First-principles data

compound; symmetry; system; functional; remark; result
ordered W0.5Mo0.5Te2; Cm, No. 8; at a pressure of 2 GPa; PBE+D3(BJ); doubtful; static relative permittivity 19.8
La5N4Sb; C2/m, No. 12; -0.5% equibiaxial strain in (010); DFT-PBEsol; -; V/N 21.8 Å³/atom
TaSnPt2Te8; P2/m, No. 10; -; AM05; -; formation energy -0.17 eV per atom
hcp elemental iron; -; uniaxial strain ∥ [11-20]: -3%; EAM (force field); without LO-TO splitting; highest Γ-point phonon frequency 205 cm⁻¹
YSc2N3; P-3m1; -; DFT-PBEsol; -; "second-order elastic constant C33 400.9 GPa; second-order elastic constant C44 147.7 GPa"
K4CdP2; R-3m, No. 166; uniaxial strain ∥ [0001]: +2%; DFT (LDA); doubtful; "mean electronic dielectric constant ε_∞ 5.092; direction-averaged n(0) 2.257"
ScYGaN3; P3m1, No. 156; -; DFT-PBEsol; -; Debye temperature from elastic wave velocities 544.4 K
LaFeNi4; P-6m2, No. 187; +0.75% equibiaxial strain in (0001); MACE-MPA-0 (machine-learned potential); -; V/N 14.8 Å³/atom
LaRu3Si2; P6/mmm, No. 191; -; PET-MAD-S 1.6 (machine-learned potential); -; formation energy -0.68 eV per atom
ordered Hf0.75Zr0.25O2; P1, No. 1; -; SCAN; -; average electron effective mass 1.94 mₑ
InAlPSb; Pmm2; on the lattice of InGaPSb; DFT-PBE; -; Debye temperature from elastic wave velocities 280.6 K
ordered Ge0.75Si0.25; P-4m2, No. 115; uniaxial ε_[001] = +2%, ε_⊥ = 0; DFT-PBEsol; -; lowest ω_opt(Γ) (< 0 if imaginary) 84.57 cm⁻¹